Calculated properties

hydroxylated monoclinic ZrO2(-111), with 4.5 bridging OH per nm², surface Zr atom (bonded to 6 O, and to O of the adsorbate; 1.6 Å below the adsorbate-free surface's top heavy atom) beside reacted tBuCOOH (split into C5H9O2 (on Zr) and H (on O)), coverage 0.75 per nm²; HSE06 ΔSCF on r2SCAN+rVV10 geometries (remark: its lab check passed, but had no case like this; its calibration, in a metal, may not carry over; other products may be lower; less sure for a transition metal in a compound); core-level Zr 3d5/2 binding energy (from the vacuum level of the adsorbate-free surface, calibrated to one measured line) 186.11 eV